{"formula": "(H3O)FeMo2O8·2H2O", "sg": "P1", "xc": "r2SCAN+U+rVV10", "⟨V_Bader⟩(Fe) [Å3]": 7.5, "⟨V_Bader⟩(Mo) [Å3]": 11.0, "⟨V_Bader⟩(O) [Å3]": 16.0, "⟨V_Bader⟩(H) [Å3]": 1.6}